DFT results

[DFT-r2SCAN] SrCuGaSi2 (I-4m2), (100) surface plane, 6.4 Å thick film: D(E) averaged from about 0.2 eV below to about 0.2 eV above EF = 0.325 states/eV per atom